Q: What does DFT (PBEsol) give for the (10-10) surface of wurtzite GaAs (P63mc) (13.8 Å film)?
A: The surface energy is 0.58 J/m².
As measured, GaAs (F-43m) has a surface energy of 0.87 J/m² ((110) face, fracture energy, fracture experiments).

Task: estimate the LDA (VWN) result for a (110) slab of Hf2CN (P4/mmm) (9.1 Å film) (remark: doubtful: it includes the strain energy of another functional's geometry).
Answer: surface energy 1.92 J/m²

Q: What does DFT-LDA give for the (010) surface of β-Ga2Se3 (Cc) (5.8 Å film) (remark: doubtful: it includes the strain energy of another functional's geometry)?
A: The surface energy is 0.50 J/m².

Task: estimate the SevenNet-0 (machine-learned potential) result for the (100) surface of GaAlN2 (P-4m2) (4.7 Å film).
Answer: surface energy 1.93 J/m²

Q: What does PBE+rVV10L give for the (111) surface of Cu2O (Pn-3m) (9.8 Å film) (remark: doubtful: it includes the strain energy of another functional's geometry)?
A: The surface energy is 0.93 J/m².

Task: estimate the DFT (PBEsol) result for a (010) slab of WMo2 (Cmmm) (6.7 Å film).
Answer: surface energy 3.42 J/m²

Q: What does MACE-MPA-0 (machine-learned potential) give for the (111) surface of PdTe2 (Pa-3) (7.6 Å film)?
A: The surface energy is 0.43 J/m².

Task: estimate the DFT (PBE) result for a (10-10) slab of MgZnO2 (R-3m) (3.5 Å film).
Answer: surface energy 1.38 J/m²

Task: estimate the MACE-MPA-0 (machine-learned potential) result for a (010) slab of Ta2VCN2 (Amm2) (4.5 Å film).
Answer: surface energy 2.97 J/m²

Q: What does DFT (PBEsol) give for a (010) slab of Fe2SiP (Pmc21) (11.8 Å film) (remark: doubtful)?
A: The surface energy is 3.53 J/m².

Q: What does DFT (PBEsol) give for the (110) surface of SnGeO4 (I41md) (6.9 Å film)?
A: The surface energy is 1.08 J/m².

Q: What does EAM (force field) give for a (11-20) slab of CuPt-type PtAg (8.3 Å film)?
A: The surface energy is 1.83 J/m².

Task: estimate the MACE-MPA-0 (machine-learned potential) result for a (11-20) slab of GaInAsSb (P3m1) (8.7 Å film).
Answer: surface energy 0.40 J/m²

Task: estimate the EAM (force field) result for the (11-20) surface of Ti (P6/mmm) (4.6 Å film).
Answer: surface energy 1.12 J/m²
When Ti (P63/mmc) is measured, the mean surface energy is 1.7 J/m².

Q: What does vdW-DF-cx give for a (11-20) slab of aluminium oxide (R3m) (9.1 Å film) (remark: doubtful: it includes the strain energy of another functional's geometry)?
A: The surface energy is 1.80 J/m².
In the lab, Al2O3 (phase not stated) shows a mean surface energy of 0.905 J/m² (polycrystal).

Q: What does EAM (force field) give for a (111) slab of L12 Cu3Au (6.6 Å film)?
A: The surface energy is 1.32 J/m².

Task: estimate the DFT (PBE) result for the (001) surface of RuNiSi2 (P21) (13.7 Å film) (remark: doubtful: it includes the strain energy of another functional's geometry).
Answer: surface energy 1.82 J/m²

Task: estimate the DFT (PBE) result for a (001) slab of InGaBi2 (P42/nmc) (4.9 Å film).
Answer: surface energy 0.20 J/m²

Task: estimate the DFT (PBEsol) result for a (001) slab of perovskite lanthanum lutetium oxide (5.8 Å film).
Answer: surface energy 1.23 J/m²

Q: What does DFT (r2SCAN) give for the (11-20) surface of Ca2N (R-3m) (8.9 Å film)?
A: The surface energy is 0.94 J/m².

Task: estimate the MACE-MPA-0 (machine-learned potential) result for a (110) slab of face-centered cubic nickel (9.8 Å film).
Answer: surface energy 3.27 J/m²
As measured, Ni (Fm-3m) has a mean surface energy of 2.28 J/m² (crystal-vapor).

Task: estimate the DFT (r2SCAN) result for the (001) surface of Ba2IrO4 (I4/mmm) (6.5 Å film) (remark: doubtful: it includes the strain energy of another functional's geometry).
Answer: surface energy 0.45 J/m²

Q: What does MEAM (force field) give for the (001) surface of CoCu (Pmmn) (15.0 Å film)?
A: The surface energy is 1.50 J/m².

Q: What does DFT (r2SCAN) give for a (10-10) slab of Mo3CP2 (R32) (4.7 Å film) (remark: doubtful: it includes the strain energy of another functional's geometry)?
A: The surface energy is 2.24 J/m².

Task: estimate the DFT (PBE) result for a (100) slab of Li2AgAlN2 (Pmn21) (4.8 Å film) (remark: doubtful: the cells may differ in a second way, such as a distortion that only some of them made, so their differences needn't come from the stated change).
Answer: surface energy 1.01 J/m²

Q: What does PET-MAD-S 1.6 (machine-learned potential) give for a (11-20) slab of trigonal dititanium carbide (R-3m) (7.6 Å film)?
A: The surface energy is 3.17 J/m².

Q: What does PET-OMat-S (machine-learned potential) give for a (110) slab of Ru2CoSn (Fm-3m) (4.3 Å film)?
A: The surface energy is 1.41 J/m².

Q: What does r2SCAN+D3(BJ) give for a (100) slab of Cd2ZnTe3 (Imm2) (8.9 Å film) (remark: doubtful: it includes the strain energy of another functional's geometry)?
A: The surface energy is 0.38 J/m².

Q: What does revPBE+D3(BJ) give for the (100) surface of Mg3H2Cl4 (I4/mmm) (10.9 Å film) (remark: doubtful: it includes the strain energy of another functional's geometry)?
A: The surface energy is 0.38 J/m².

Q: What does MACE-MPA-0 (machine-learned potential) give for a (10-10) slab of Ga3AlIn2N6 (P31m) (9.9 Å film)?
A: The surface energy is 1.37 J/m².

Q: What does DFT (PBE) give for the (11-20) surface of CaGa2P2 (P63/mmc) (3.9 Å film)?
A: The surface energy is 0.62 J/m².

Task: estimate the DFT (PBE) result for the (010) surface of FeB4 (Pnnm) (7.9 Å film) (remark: doubtful: it includes the strain energy of another functional's geometry).
Answer: surface energy 3.53 J/m²